Computed values

orthorhombic Nb13Au3 [Amm2]; r2SCAN+SOC; density of states within about 0.4 eV of the Fermi level 0.813 states/eV per atom
tetragonal Ir2ZnAl [P4/mmm]; HSE12; density of states within about 0.4 eV of the Fermi level 0.176 states/eV per atom
Ta4RhCo [P4/mcc]; HSE06 hybrid DFT; density of states within about 0.4 eV of the Fermi level 0.616 states/eV per atom
tetragonal NiAuIn4 [P4/mmm]; HISS; density of states within about 0.4 eV of the Fermi level 0.305 states/eV per atom